tetragonal Nb$_{2}$PtRuSn$_{2}$(110) surface (I$\bar{4}$2d), Nb2PtRuSn2-terminated, with Nb2PtRuSn2 beneath, from the bulk band edges by HSE06 -> IP 4.8 eV
NASICON-type AgO$_{12}$P$_{3}$Sn$_{2}$(01$\bar{1}$2) surface, terminated by half a layer of AgO$_{2}$, with PO$_{2}$ beneath, from the bulk band edges by HSE06 -> IP 8.9 eV
rhombohedral CrF$_{6}$Mg(01$\bar{1}$2) surface (R$\bar{3}$), F-terminated, with 2 F beneath, from the bulk band edges by HSE06 -> IP 10.6 eV
orthorhombic Al$_{2}$MgO$_{4}$(130) surface (Cmcm), MgO-terminated, with 2 O beneath, from the bulk band edges by r2SCAN -> IP 5.8 eV
monoclinic C$_{8}$H$_{10}$Cl$_{2}$MnN$_{4}$O$_{2}$(110) surface (C2/c), Cl-terminated, with half a layer of H and H beneath, from the bulk band edges by HSE06 -> IP 6.6 eV
rhombohedral IrO$_{6}$Sr$_{3}$(11$\bar{2}$0) surface (R$\bar{3}$), terminated by SrO (out of SrO$_{2}$), with SrO$_{2}$, 2 O, 2 Ir, 2 O, SrO$_{2}$, SrO$_{2}$ and 2 Sr beneath, from the bulk band edges by HSE06 -> IP 5.2 eV
SrGa4O7 (C2/c), (31-1) surface, ending in O over GaO, from the bulk band edges by HSE06 -> IP 7.9 eV
orthorhombic Bi$_{3}$O$_{7}$Ru(111) surface (C222$_{1}$), O-terminated, with O, 2 Bi (out of Bi$_{2}$O) and O beneath, from the bulk band edges by r2SCAN -> IP 4.8 eV